MVS run on NbWMo4(100) surface in Cmm2, 9.5 Å thick film finished: density of states within about 0.2 eV of the Fermi energy = 0.788 states/eV per atom
r2SCAN run on MoCo2Ni(100) surface in I-4m2, 7.1 Å thick film finished: density of states within about 0.2 eV of the Fermi energy = 0.816 states/eV per atom, degree of spin polarisation around EF = 10.29 %, largest atomic spin magnetic moment = 1.939 μB
HSE06 run on Ti2RhN(11-20) surface in R-3m, 4.4 Å thick film finished: density of states within about 0.2 eV of the Fermi energy = 0.682 states/eV per atom
PBEsol run on La3Ir2PtSn3(10-10) surface in P-62m, 19.4 Å thick film finished: density of states within about 0.2 eV of the Fermi energy = 0.558 states/eV per atom
BEEF-vdW run on Y3Sc7 in C2/m, (010) surface, 9.4 Å film finished: density of states within about 0.2 eV of the Fermi energy = 2.571 states/eV per atom
HSE06+D3(BJ) run on NbF4 in I4/mmm, 2D sheet, 2-layer finished: density of states within about 0.2 eV of the Fermi energy = 0.266 states/eV per atom
PBEsol run on MgPt2In, (100)-oriented slab, approximately 8 Å in thickness, {110}-oriented in the parent tetragonal frame, aluminum in place of the outermost indium finished: density of states within about 0.2 eV of the Fermi energy = 0.428 states/eV per atom
r2SCAN run on VB(001) surface in Pnma, 8.5 Å thick film finished: density of states within about 0.2 eV of the Fermi energy = 0.552 states/eV per atom